HfNi₂Ir (P4/mmm)
functional: r²SCAN
unscreened plasma energy of free electrons: 4.05 eV
least unscreened plasma energy over polarisations: 3.83 eV
lowest plasmon: 12.50 eV
sunlight absorbed by an opaque piece: 43 %
daylight through a 10 nm film: 12 %
width of hyperbolic range: 0.00 eV

Ni₆SnGe (P4/mmm)
functional: r²SCAN
electrons per atom (filled shells, Ge 4s): 1.5
band centre from the Fermi level (filled shells, Ge 4s): -9.75 eV
electrons per atom (filled shells, Ge 4p): 3.0
band centre from the Fermi level (filled shells, Ge 4p): -4.89 eV

Sr₂Au₉Zn₃ (C222)
functional: r²SCAN
volume: 19.4 Å³/atom

Ba₆Zn₅ (Immm)
functional: r²SCAN
formation energy: -0.14 eV/atom

NaBr₁₁ (P1̄)
functional: HSE06
theoretical band gap: 2.62 eV

CaBiInCl₆ (P3̄1c)
functional: r2SCAN+rVV10
volume: 31.6 Å³/atom

Mn₂RhN (R3̄m)
functional: r²SCAN
net magnetic moment: 0.00 μB/atom

ScFe₄Ga₄Al₄ (I4/mmm)
functional: r²SCAN
site moments (Sc): -0.18 μB
site moments (Fe): 2.07 μB
site moments (Al): -0.05 μB

Cu₂InGa₂ (P6₃/mmc)
functional: r²SCAN
unscreened plasma energy of free electrons: 7.44 eV
least unscreened plasma energy over polarisations: 6.58 eV
lowest plasmon: 13.03 eV
plasmonic quality −ε1/ε2 at 633 nm: 0.69
sunlight absorbed by an opaque piece: 20 %
daylight through a 10 nm film: 14 %

C₆H₆BNO₄ (P2₁/c)
functional: r2SCAN+rVV10
mean Bader charge (C): -0.07 e
mean Bader charge (H): 0.28 e
mean Bader charge (B): 2.31 e
mean Bader charge (O): -0.98 e
mean Bader charge (N): 0.34 e

CaCdSnO4 (Imma)
functional: r²SCAN
electron mass (along a): 0.31 m_e
electron mass (along c): 0.35 m_e
electron mass (along b): 0.38 m_e

BaCuAlGe2 (I-4m2)
functional: r²SCAN
colour CIELAB (L*): 76
colour CIELAB (a*): 0.00
colour CIELAB (b*): -1
colour CIELAB (C*): 2

Ba₂NiTe₄O₁₀Cl₂ (P1̄)
functional: r2SCAN+U
largest spin moment within a sphere: 1.68 μB

K2AuH3 (C2/c)
functional: HSE06
theoretical band gap: 1.81 eV

ZrTaTe₄ (C2/m)
functional: r2SCAN+rVV10
resistivity times mean free path along worst axis: 117 ×10⁻¹⁶ Ω m²

LaPdSb (P6₃/mmc)
functional: r2SCAN+rVV10
sunlight absorbed by an opaque piece: 52 %
daylight through a 10 nm film: 32 %
width of hyperbolic range: 0.00 eV
mean interband ε2 from 800 to 2500 nm: 12